Calculated properties

PET-OMat-S+D3(BJ) (machine-learned potential) gives Sb$_{2}$S$_{3}$ (antimony sulfide) [R$\bar{3}$m, no. 166] (+2.4% (0001) biaxial strain, out-of-plane dimension fixed) an energy relative to the unstrained cell of 8.744 meV/atom and a mean in-plane stress, positive in tension of 2.366 GPa.

MACE-MPA-0 (machine-learned potential) predicts that CoNi$_{4}$Si$_{10}$ [Immm, no. 71] (+1% axial strain in the [001] direction) has an energy relative to the unstrained cell of 0.671 meV/atom and a uniaxial stress, positive in tension of 1.604 GPa.

PBE gives cubic gallium arsenide ((001) plane strained biaxially by -2.4%) an energy relative to the unstrained cell of 9.960 meV/atom and a mean in-plane stress, positive in tension of -2.792 GPa.

PET-MAD-S 1.6+D3(BJ) (machine-learned potential) predicts that AlGa3O6 [Cm] (+1.5% biaxial strain in the (001) plane) has an energy relative to the unstrained cell of 5.413 meV/atom and a mean in-plane stress, positive in tension of 5.601 GPa.

WC gives BeO (beryllium oxide) [F$\bar{4}$3m, no. 216] ((111) plane strained biaxially by +1.6%) an energy relative to the unstrained cell of 5.685 meV/atom and a mean in-plane stress, positive in tension of 8.198 GPa.

PBE gives KNaNb2O6 [R3m] (+1.2% shear strain between [0001] and [1-100]) an energy relative to the unstrained cell of 0.071 meV/atom and a shear stress of 0.176 GPa.

EAM (force field) gives Co$_{9}$Ag$_{2}$Cu [Pm, no. 6] ([100]–[010] shear strain: +3%) an energy relative to the unstrained cell of 1.992 meV/atom and a shear stress of 1.720 GPa.

Stillinger-Weber (force field) gives Cd$_{7}$SSe$_{2}$Te$_{4}$ [Cm, no. 8] ((001) plane strained biaxially by -0.8%) an energy relative to the unstrained cell of 0.978 meV/atom and a mean in-plane stress, positive in tension of -0.632 GPa.